Simulation summary

Crystal	Symmetry	System	Theory	Result
fluorite-type Cl<sub>2</sub>Sr(1 1 0) slab	Fm-3m	7.3 Å film	GGA-PBE	electron affinity (EA) 1.07 eV
BNi<sub>2</sub>	I4/mcm	neutral N in an interstitial position, 24-atom cell, Ni-rich	GGA-PBE	formation energy 2.06 eV
C<sub>5</sub>Si<sub>4</sub>Ta	P3m1	-	GGA-PBE	density of electronic states g(E) within roughly 0.4 eV on either side of the Fermi level 0.213 states/eV per atom
CMo<sub>2</sub>NTi<sub>2</sub>	I-4m2	neutral Mo vacancy, 30-atom cell, from the pure elements	PET-OMat-S (machine-learned potential)	formation energy 2.31 eV
Y2Si3N4O3	P-421m	(100) surface, 3.8 Å film	GGA-PBEsol	ionization energy 5.04 eV
Au<sub>3</sub>Mo<sub>2</sub>Pt<sub>3</sub>	P4mm	-	PBE+SOC	density of electronic states g(E) within roughly 0.4 eV on either side of the Fermi level 1.515 states/eV per atom
Al<sub>2</sub>Si	P-3m1	neutral Al antisite on the Si site, 27-atom cell	WC	density of electronic states g(E) within roughly 0.4 eV on either side of the Fermi level 0.413 states/eV per atom
YN	-	(001) film, about 7 Å thick, with Sc for the outermost Y	HSE03	electron affinity (EA) 3.58 eV